Q: What does optB88-vdW//rev-vdW-DF2 give for CH3N(CH3)CH2CH2NCH2 adsorbed on Co/Si-terminated CoSi2(110) (remark: the same calculation in rev-vdW-DF2 missed its lab check)?
A: The adsorption energy ΔE_ads (exothermic negative) is -2.71 eV and the formation energy referenced to gas-phase CH4, NH3 and H2 is 3.40 eV.

Task: estimate the RPBE//rev-vdW-DF2 result for RuCl4 adsorbed on Ru/Si-terminated CsCl-type RuSi(110) precovered with 12.3 H per nm² (slab cell with a surface area of 0.97 nm²) (remark: the same calculation in rev-vdW-DF2 missed its lab check on clean surfaces; the surface itself rearranges; the layer rearranges into a higher form than its reference, and a lower one may exist).
Answer: adsorption energy ΔE_ads (exothermic negative) 0.12 eV and change in adsorption energy relative to the clean surface (positive = weaker binding) 2.46 eV

Task: estimate the RPBE//rev-vdW-DF2 result for RhCl(CO)2 adsorbed on Rh(211) precovered with 7.5 O per nm² (1.07 nm² cell) (remark: the same calculation in rev-vdW-DF2 missed its lab check on clean surfaces; the layer rearranges into a higher form than its reference, and a lower one may exist).
Answer: adsorption energy ΔE_ads (exothermic negative) -0.98 eV

Q: What does ωB97M-V//r2SCAN+rVV10 give for InMe3 adsorbed on GaAs(100)-(2×2), ending in As-S pairs (molecular adsorption, coverage 0.78 nm⁻²) (remark: not checked against measurements; at best metastable, as a reacted form is lower in r2SCAN+rVV10)?
A: The adsorbate binding energy Eb (more negative = stronger binding) is -0.98 eV.

Task: estimate the r2SCAN+rVV10 result for NH2 on chlorinated α-Al2O3(0001) exposing 5.1 terminal Cl and 5.1 bridging OH per 100 Å² (molecular adsorption, coverage 0.73 nm⁻²) (remark: not checked against measurements; at best metastable, as a reacted form is lower in r2SCAN+rVV10).
Answer: adsorbate binding energy Eb (more negative = stronger binding) -1.30 eV

Q: What does ωB97M-V//r2SCAN+rVV10 give for acetylacetone (enol) adsorbed on Ge(110), with one H on each top Ge atom (molecular adsorption, coverage 0.74 nm⁻²) (remark: not checked against measurements)?
A: The adsorbate binding energy Eb (more negative = stronger binding) is -0.47 eV.

Task: estimate the ωB97M-V//r2SCAN+rVV10 result for W(CO)6 adsorbed on bare wurtzite ZnO(10-10) (coverage 0.75 per nm², intact) (remark: not checked against measurements).
Answer: adsorbate binding energy Eb (more negative = stronger binding) -1.52 eV

Q: What does r2SCAN+rVV10 give for aniline/ZrN(100) (clean surface) (molecular adsorption, coverage 0.73 nm⁻²) (remark: this method missed its lab check)?
A: The adsorbate binding energy Eb (more negative = stronger binding) is -1.68 eV.

Task: estimate the optB88-vdW//rev-vdW-DF2 result for Si2H6 adsorbed on Co/Si-terminated CoSi(100) precovered with 1.9 (Cp) per nm² (1.56 nm² cell) (remark: the same calculation in rev-vdW-DF2 missed its lab check on clean surfaces; it may split as it lands).
Answer: adsorption energy ΔE_ads (exothermic negative) -2.15 eV

Q: What does r2SCAN+rVV10//rev-vdW-DF2 give for AlH(CH3)2 adsorbed on the CO-precovered (6.6 nm⁻²), Al/Co-terminated CoAl(110) surface (slab cell with a surface area of 0.91 nm²) (remark: the same calculation in rev-vdW-DF2 missed its lab check on clean surfaces; the slab's lower magnetic state isn't used)?
A: The adsorption energy ΔE_ads (exothermic negative) is -2.39 eV.

Q: What does r2SCAN+rVV10//rev-vdW-DF2 give for NbCl5 adsorbed on Si-terminated NbSi2(10-12) with 13.7 × 10¹⁴ atoms/cm² of predeposited Si (slab cell with a surface area of 1.53 nm²) (remark: the same calculation in rev-vdW-DF2 missed its lab check on clean surfaces; a ligand has nearly left the adsorbed molecule; the layer has a lower arrangement that the search missed)?
A: The adsorption energy ΔE_ads (exothermic negative) is -1.70 eV.

Q: What does RPBE-D3//r2SCAN+rVV10 give for Hf(NEtMe)4 adsorbed on α-cristobalite SiO2(101) with 4.9 F per nm² (molecular adsorption, coverage 0.61 nm⁻²) (remark: not checked against measurements)?
A: The adsorbate binding energy Eb (more negative = stronger binding) is -0.49 eV.

Q: What does RPBE-D3//r2SCAN+rVV10 give for trisilylamine adsorbed on fluorinated bixbyite In2O3(111), with 3.4 bridging F per nm² (molecular adsorption, coverage 0.56 nm⁻²) (remark: not checked against measurements; at best metastable, as a reacted form is lower in r2SCAN+rVV10; a bond of the surface opens)?
A: The adsorbate binding energy Eb (more negative = stronger binding) is -0.60 eV.

Task: estimate the RPBE-D3//r2SCAN+rVV10 result for an otherwise bare NiO(100) slab with adsorbed ethanethiol (molecular adsorption, coverage 0.73 nm⁻²) (remark: not checked against measurements; no Hubbard U).
Answer: adsorbate binding energy Eb (more negative = stronger binding) -0.96 eV

Task: estimate the r2SCAN+rVV10 result for SiMe3Cl adsorbed on AlN(10-10), with one NH2 on each top Al and one H on each top N (molecular adsorption, coverage 1.08 nm⁻²) (remark: not checked against measurements).
Answer: adsorbate binding energy Eb (more negative = stronger binding) -0.43 eV

Q: What does optB88-vdW//rev-vdW-DF2 give for adsorbed H2 on Ir(111) (cyclopentadienyl precoverage 1.2 nm⁻²) (slab cell with a surface area of 1.61 nm²) (remark: the same calculation in rev-vdW-DF2 missed its lab check on clean surfaces)?
A: The adsorption energy ΔE_ads (exothermic negative) is -0.11 eV.